Computed values

Compound, Symmetry, Case, Theory, Computed band gap [eV]
WMnO4, "P-1, triclinic", keeping the CuWO4 lattice, PBEsol+DMFT, 2.25
CeNI, "P4/nmm, tetragonal", -, vdW-DF2, 0.98